{"formula": "As vacancy near the interface of Al2O3 on an As-terminated In0.5Ga0.5As(001) surface", "case": "3.8 Å deep in In0.5Ga0.5As, measured from interface 1 (upper As-terminated (001) face of In0.5Ga0.5As against Al2O3), 2 Ga + 2 In neighbours", "xc": "HSE06", "remark": "one site in one model; this method missed its lab check", "isotropic 69Ga hyperfine splitting constant of the atom bearing the most spin density, in the -2 charge state [MHz]": 969.3}
{"formula": "Si on Ga's site with added H near the interface of Si3N4 on the polar faces of Al0.25Ga0.75N", "case": "within Al0.25Ga0.75N at 3.2 Å from interface 1, formed by Si3N4 and the metal-polar (0001) surface of Al0.25Ga0.75N", "xc": "HSE06", "remark": "one site in one model; the passivant doesn't stay bonded at the defect; its depth differs with its charge; this method missed its lab check", "isotropic 69Ga hyperfine splitting constant of the atom bearing the most spin density, in the +1 charge state [MHz]": 2611.0}